[r2SCAN meta-GGA] ruthenium solute at the Σ11[1-10](332) symmetrical tilt grain boundary in face-centered cubic copper, one solute atom per 1.20 nm² (remark: not checked against measurements): energy change on moving the solute from a substitutional site in bulk Cu to the free-surface site where cleavage leaves it = 0.38 eV